Calculated properties

Within r2SCAN ΔSCF on r2SCAN+rVV10 geometries, a C atom (bonded to 3 H and C; one of 3 alike) of intact adsorbed AlEt3 on amorphous SiO2 with 4.1 Si-CH3 per nm² (coverage 0.69 per nm²) (remark: its lab check passed, but had no case like this; one small patch, and a learned potential made the glass; at best metastable, as a reacted form is lower) is found to have a C 1s binding energy (referenced to the vacuum level of the adsorbate-free surface, calibrated to one measured line) of 288.82 eV.
A C atom (in C2H6Al; bonded to 3 H and Al, and to Al of the surface) of reacted AlMe3 (split into C2H6Al (on Al and O) and CH3 (on Al)) on pristine am-Al₂O₃ surface (surface coverage 0.90 nm⁻²) was studied in HSE06 ΔSCF on r2SCAN+rVV10 geometries (remark: its lab check passed, but had no case like this; one small patch, and a learned potential made the glass; other products may be lower), where its C 1s binding energy (referenced to the vacuum level of the adsorbate-free surface, calibrated to one measured line) equals 290.65 eV.
A C atom (bonded to 2 H, C and S) of gaseous butanethiol (BuSH) (one molecule in free space) was studied in PBEsol ΔSCF on r2SCAN+rVV10 geometries, where its C 1s core-electron binding energy (CEBE) relative to vacuum after calibration to a single measured line equals 291.33 eV and its C 1s core-level shift with respect to C bound to 4 H atoms in gaseous CH₄ equals 0.49 eV.
A C atom (in C3H9Si; bonded to 3 H and Si, and to W of the surface; one of 2 alike) of reacted SiMe3Cl (split into C3H9Si (on W) and Cl (on W)) on clean W(110) surface (surface coverage 0.88 nm⁻²) was studied in PBEsol ΔSCF on r2SCAN+rVV10 geometries (remark: its lab check passed, but had no case like this; other products may be lower), where its binding energy of the C 1s photoemission line (zero at the Fermi level, calibrated using one measured line) equals 283.96 eV.